Computed values

## Au2 Ba1 Se4 Sn1 in C222_1
DFT (r2SCAN) results
heat of formation: -0.85 eV/atom